Simulation summary

[r²SCAN] RuW3 (space group Pm-3n, No. 223): bulk modulus = 322 GPa